Simulation summary

SCAN gives α-Ti (P63/mmc) (+4.5% shear strain between [11-20] and [1-100]) a density of electronic states g(E) within roughly 0.2 eV on either side of the Fermi level of 1.026 states/eV per atom, a Fermi velocity averaged over the Fermi surface of 2.976 10⁵ m/s, a strain energy of 5.571 meV per atom and a shear stress component of 2.027 GPa.

OFR2 gives lutetium rhodium platinum boride (LuRh$_2$PtB) (P4/mmm, no. 123) a density of electronic states g(E) within roughly 0.2 eV on either side of the Fermi level of 0.056 states/eV per atom.

PBEsol predicts that F2 Fe2 O1 Pb2 S2 (I4/mmm, no. 139) has a density of electronic states g(E) within roughly 0.2 eV on either side of the Fermi level of 0.477 states/eV per atom, a spin polarization around the Fermi energy of -34.72 % and a maximum local spin moment of 2.957 μ_B.

HSE06 gives the La-Zn-Al compound La$_2$ZnAl$_3$ (R$\bar{3}$m, no. 166) (lattice parameters set to Sc$_2$ZnAl$_3$ values) a density of electronic states g(E) within roughly 0.2 eV on either side of the Fermi level of 0.346 states/eV per atom.

LDA predicts that TiPd (Pmma) (on the lattice of TiAg) has a density of electronic states g(E) within roughly 0.2 eV on either side of the Fermi level of 1.332 states/eV per atom and a Fermi velocity averaged over the Fermi surface of 2.523 10⁵ m/s.

SCAN+rVV10 gives Au1 Ni1 Sb1 Sn1 (P3m1, no. 156) a density of electronic states g(E) within roughly 0.2 eV on either side of the Fermi level of 0.388 states/eV per atom and a Fermi velocity averaged over the Fermi surface of 7.659 10⁵ m/s.

optB88-vdW gives the Ag-Au-In-Bi compound AgAuIn$_2$Bi$_2$ (F222, no. 22) a density of electronic states g(E) within roughly 0.2 eV on either side of the Fermi level of 0.412 states/eV per atom.

r2SCAN predicts that CuAu-type NbIr (-1.5% [100] uniaxial strain, lateral dimensions fixed) has a density of electronic states g(E) within roughly 0.2 eV on either side of the Fermi level of 0.767 states/eV per atom, a Fermi velocity averaged over the Fermi surface of 6.523 10⁵ m/s, a strain energy of 5.561 meV per atom and a stress along the uniaxial loading direction (positive for tension) of -7.498 GPa.

HSE06 predicts that the Zn-Cu compound ZnCu$_7$ (Fm$\bar{3}$m, no. 225) has a density of electronic states g(E) within roughly 0.2 eV on either side of the Fermi level of 0.235 states/eV per atom.

r2SCAN+SOC gives the Rh-Pt-Al compound RhPtAl$_2$ (Pmmm, no. 47) a density of electronic states g(E) within roughly 0.2 eV on either side of the Fermi level of 0.268 states/eV per atom and a Fermi velocity averaged over the Fermi surface of 7.845 10⁵ m/s.

PBEsol predicts that cobalt iridium germanide (CoIrGe$_2$) (Pmn2$_1$, no. 31) has a density of electronic states g(E) within roughly 0.2 eV on either side of the Fermi level of 0.778 states/eV per atom.

MS2 gives the Mg-Ta-Pt compound MgTaPt$_2$ (Pmm2, no. 25) a density of electronic states g(E) within roughly 0.2 eV on either side of the Fermi level of 0.535 states/eV per atom and a Fermi velocity averaged over the Fermi surface of 5.215 10⁵ m/s.

vdW-DF3-opt2 gives the Ag-Cu-Al compound AgCuAl$_2$ (Cm, no. 8) a density of electronic states g(E) within roughly 0.2 eV on either side of the Fermi level of 0.329 states/eV per atom and a Fermi velocity averaged over the Fermi surface of 9.340 10⁵ m/s.

PBEsol gives iron cobalt germanide (Fe$_2$CoGe) (P4/mmm, no. 123) a density of electronic states g(E) within roughly 0.2 eV on either side of the Fermi level of 0.876 states/eV per atom, a Fermi velocity averaged over the Fermi surface of 1.873 10⁵ m/s, a spin polarization around the Fermi energy of -59.54 %, an elastic stiffness c11 of 237.2 GPa, an elastic stiffness c12 of 239.8 GPa and an elastic stiffness c13 of 160.2 GPa.

PBEsol predicts that tricopper antimonide (I4/mmm, no. 139) has a density of electronic states g(E) within roughly 0.2 eV on either side of the Fermi level of 0.359 states/eV per atom, a Fermi velocity averaged over the Fermi surface of 8.791 10⁵ m/s, a direction-averaged Drude plasma frequency of 7.779 eV, an in-plane Drude plasma frequency of 7.776 eV, an unscreened plasma frequency along c of 7.786 eV and a bulk resistivity × MFP, directional mean of 8.095 10⁻¹⁶ Ω m².

r2SCAN-L predicts that hafnium molybdenum carbide (HfMo$_3$C$_4$) (Cmmm, no. 65) has a density of electronic states g(E) within roughly 0.2 eV on either side of the Fermi level of 0.565 states/eV per atom.

MS1 predicts that the La-Pd-Cu-Zn compound LaPdCuZn (R3m, no. 160) has a density of electronic states g(E) within roughly 0.2 eV on either side of the Fermi level of 0.590 states/eV per atom and a Fermi velocity averaged over the Fermi surface of 5.140 10⁵ m/s.

PBEsol gives the Ni-Sn compound Ni$_8$Sn (I4/mmm, no. 139) ((001) plane strained biaxially by +3%, remaining dimensions unchanged) a density of electronic states g(E) within roughly 0.2 eV on either side of the Fermi level of 1.546 states/eV per atom, a spin polarization around the Fermi energy of -57.98 %, a maximum local spin moment of 0.430 μ_B, a strain energy of 26.34 meV per atom and a mean biaxial stress (tension positive) of 11.47 GPa.

HSEsol gives Sb1 Se2 Y3 (Immm, no. 71) (lattice parameters set to Y$_3$SbTe$_2$ values) a density of electronic states g(E) within roughly 0.2 eV on either side of the Fermi level of 0.427 states/eV per atom.

r2SCAN+SOC gives hafnium carbide (Hf$_2$C) (P$\bar{3}$1m, no. 162) (lattice parameters set to Nb$_2$C values) a density of electronic states g(E) within roughly 0.2 eV on either side of the Fermi level of 0.795 states/eV per atom.

HSE06 predicts that La2Au3Ag (Pmm2) has a density of electronic states g(E) within roughly 0.2 eV on either side of the Fermi level of 0.672 states/eV per atom.

PBEsol gives Ge1 In1 Sb1 (Cm, no. 8) a density of electronic states g(E) within roughly 0.2 eV on either side of the Fermi level of 0.534 states/eV per atom and a Fermi velocity averaged over the Fermi surface of 10.35 10⁵ m/s.

WC predicts that the Al-Sn compound Al$_5$Sn (Cmmm, no. 65) has a density of electronic states g(E) within roughly 0.2 eV on either side of the Fermi level of 0.419 states/eV per atom.

rSCAN predicts that the Hf-Ir-Cu-In compound HfIrCuIn (F$\bar{4}$3m, no. 216) has a density of electronic states g(E) within roughly 0.2 eV on either side of the Fermi level of 0.559 states/eV per atom and a Fermi velocity averaged over the Fermi surface of 4.718 10⁵ m/s.

PBEsol predicts that the Ti-Sn compound Ti$_2$Sn (P6$_3$/mmc, no. 194) ((0001) in-plane biaxial strain of +1.5%) has a density of electronic states g(E) within roughly 0.2 eV on either side of the Fermi level of 0.636 states/eV per atom, a strain energy of 7.724 meV per atom and a mean biaxial stress (tension positive) of 4.427 GPa.

optPBE-vdW predicts that SrRh2B2N (I4/mmm) (at 5 GPa) has a density of electronic states g(E) within roughly 0.2 eV on either side of the Fermi level of 0.250 states/eV per atom.

PBEsol predicts that magnesium lead tin selenide (MgPb$_2$Sn$_2$Se$_5$) (R3m, no. 160) (lattice parameters set to MgCd$_2$Sn$_2$Se$_5$ values) has a density of electronic states g(E) within roughly 0.2 eV on either side of the Fermi level of 0.043 states/eV per atom.

PBEsol gives ruthenium monosilicide (C2/m, no. 12) a density of electronic states g(E) within roughly 0.2 eV on either side of the Fermi level of 0.942 states/eV per atom, a Fermi velocity averaged over the Fermi surface of 3.011 10⁵ m/s, a direction-averaged Drude plasma frequency of 4.774 eV and a bulk resistivity × MFP, directional mean of 8.499 10⁻¹⁶ Ω m².

WC gives the Ir-Au-In compound IrAuIn$_2$ (Fm$\bar{3}$m, no. 225) a density of electronic states g(E) within roughly 0.2 eV on either side of the Fermi level of 0.440 states/eV per atom and a Fermi velocity averaged over the Fermi surface of 7.996 10⁵ m/s.

PBEsol predicts that the W-Rh-Ni compound WRh$_2$Ni (I4/mmm, no. 139) has a density of electronic states g(E) within roughly 0.2 eV on either side of the Fermi level of 0.930 states/eV per atom, a Fermi velocity averaged over the Fermi surface of 3.168 10⁵ m/s, a Hill-averaged shear modulus G$_H$ of 137.6 GPa, an E$_{VRH}$ of 358.3 GPa, an elastic stiffness c11 of 412.7 GPa and an elastic stiffness c12 of 238.8 GPa.

OFR2 gives tin antimonide (Sn$_3$Sb$_2$) (P$\bar{3}$m1, no. 164) a density of electronic states g(E) within roughly 0.2 eV on either side of the Fermi level of 0.493 states/eV per atom.

HSE06 predicts that the Hf-Zr-In compound Hf$_2$Zr$_3$In (P4/mmm, no. 123) has a density of electronic states g(E) within roughly 0.2 eV on either side of the Fermi level of 0.889 states/eV per atom.